Calculated properties

baddeleyite-type TiO2, external pressure of 16 GPa by PBEsol -> computed direct gap Eg,dir 2.435 eV [experiment: TiO2 (anatase, I41/amd) at ambient pressure: smallest direct gap 3.5 eV]
AlAg2Li [Fm-3m] by PBE+D3 -> computed band gap Eg 0.00 eV